With DFT-HSE06, we obtain for the vacancy–boron complex (V_{Al}–B_{Al}) in aluminum nitride (charge 0, spin 3/2, about C1 symmetry, nucleus: Al with 4 N at 1.86 to 1.93 Å, 3.57 Å from the atom with the most spin) (remark: the isotropic part lacks core polarization) a ²⁷Al Fermi contact coupling A_iso of -8.77 MHz and a ²⁷Al dipolar hyperfine coupling b (A_∥ = a_iso + 2b) of 0.38 MHz.